First-principles data

Formula, Space group, experimental value, Theory, Result
WTiCAs, P-6m2, -, r2SCAN, 300 K lattice-scattering resistivity in the basal plane 64.63 μΩ-cm; phonon resistivity ρ_ph parallel to c at T = 300 K 48.15 μΩ-cm; electron-phonon interaction constant lambda 0.872; electron mean free path (EMFP) at 300 K 2.834 nm
strontium metatantalate (SrTa2O6), P4/mmm, SrTa2O6 (phase not stated): band gap = 4.4 eV (powder), HSE06, theoretical E_gap 3.56 eV